Calculated properties

| formula | symmetry | functional | γ_surf [J/m2] |
|---|---|---|---|
| ReCs3O4 (112) surface | I-42m, No. 121 | r²SCAN+rVV10 | 0.39 |